DFT results

## CuAgO in Cmme
PBEsol results
remark: doubtful: the cell and its end members may not have kept one structure
energy relative to the composition-weighted average of Cu₂O and Ag₂O in their Pn3̄m forms: -28.09 meV atom⁻¹